Bi2ScAlO6 (space group R3) | DFT-LDA | highest zone-centre vibration of the computed cell 709.9 cm⁻¹ | energy of mixing from BiAlO3 and BiScO3 in the R3c structure 3.293 meV/atom
Al4GeSb2Te (space group I-42m) | HSE06 hybrid DFT | highest zone-centre vibration of the computed cell 363.1 cm⁻¹
orthorhombic beryllium cadmium selenide (BeCdSe2) (space group Pmn21) | r2SCAN meta-GGA | highest zone-centre vibration of the computed cell 512.1 cm⁻¹
orthorhombic Ag2Bi2SeSF4 (space group Amm2) | PBE0+SOC | highest zone-centre vibration of the computed cell 387.3 cm⁻¹
MgNiO2 (space group Pmmm), -3% uniaxial strain along [001] | HSE06 hybrid DFT | highest zone-centre vibration of the computed cell 608.9 cm⁻¹ | largest spin moment on one atom 1.681 μB | energy relative to the unstrained cell 8.956 meV/atom | uniaxial stress, positive in tension -11.01 GPa
orthorhombic TeSeO4 (space group Ima2) | r2SCAN meta-GGA | highest zone-centre vibration of the computed cell 825.3 cm⁻¹
hexagonal manganese monotelluride (MnTe) (space group P63/mmc) | SevenNet-l3i5 (machine-learned potential) (remark: not the ground state) | highest zone-centre vibration of the computed cell 173.8 cm⁻¹
monoclinic Ru-Cu-Al compound Ru2CuAl3 (space group P2/m) | MACE-MPA-0 (machine-learned potential) | highest zone-centre vibration of the computed cell 374.3 cm⁻¹
orthorhombic scandium gallium indium nitride (Sc3GaInN5) (space group Imm2) | SevenNet-0 (machine-learned potential) | highest zone-centre vibration of the computed cell 610.1 cm⁻¹
orthorhombic Sc-Al-Ga compound Sc2AlGa (space group Amm2) | PET-OMat-S (machine-learned potential) | highest zone-centre vibration of the computed cell 312.4 cm⁻¹
Nb4CuAl (space group I422) | MACE-MPA-0 (machine-learned potential) | highest zone-centre vibration of the computed cell 327.7 cm⁻¹
GaBN2 (space group P-4m2) | r2SCAN meta-GGA | highest zone-centre vibration of the computed cell 943.9 cm⁻¹
triclinic TaNbAs2P2 (space group P1) | DFT (PBEsol) | highest zone-centre vibration of the computed cell 377.1 cm⁻¹ | energy of mixing from TaNbAs4 and TaNbP4 in the Cm structure 19.57 meV/atom
InPO4 (space group Cmmm) | MACE-MPA-0+D3(BJ) (machine-learned potential) | highest zone-centre vibration of the computed cell 815.3 cm⁻¹
tetragonal rubidium sodium sulfide (RbNaS) (space group P4/nmm) | r2SCAN+D3(BJ)-ATM | highest zone-centre vibration of the computed cell 238.7 cm⁻¹
monoclinic Li3Au3HF5 (space group Cm) | r2SCAN meta-GGA | highest zone-centre vibration of the computed cell 2241 cm⁻¹
SrZnPtO4 (space group P2/m) | r2SCAN+D3(BJ) | highest zone-centre vibration of the computed cell 558.7 cm⁻¹ | energy of mixing from Zn2PtO4 and Sr2PtO4 in the Cmmm structure -33.37 meV/atom
monoclinic sodium lithium sulfide (Na7LiS4) (space group Pm) | HSE06 hybrid DFT | highest zone-centre vibration of the computed cell 317.2 cm⁻¹ | energy of mixing from Li2S and Na2S in the Pnma structure 0.342 meV/atom
orthorhombic Cs2Rb2AuIBr2 (space group Cmmm) | r2SCAN+D3(BJ) | highest zone-centre vibration of the computed cell 87.34 cm⁻¹
tetragonal cesium lithium zinc oxide (CsLiZnO2) (space group I-4m2) | r2SCAN meta-GGA | highest zone-centre vibration of the computed cell 555.7 cm⁻¹
triclinic Fe-Ga-Zn compound Fe4GaZn (space group P-1) | MACE-MPA-0 (machine-learned potential) | highest zone-centre vibration of the computed cell 244.7 cm⁻¹
orthorhombic Nb-Mo compound NbMo4 (space group Fmmm) | PET-OMat-S (machine-learned potential) | highest zone-centre vibration of the computed cell 255.4 cm⁻¹
monoclinic Mg4NbS4O (space group Cm) | MACE-MPA-0 (machine-learned potential) | highest zone-centre vibration of the computed cell 370.0 cm⁻¹
rhombohedral Sn3GeO4 (space group R3) | DFT (PBEsol) | highest zone-centre vibration of the computed cell 475.7 cm⁻¹ | energy of mixing from SnO and GeO in the P213 structure -4.186 meV/atom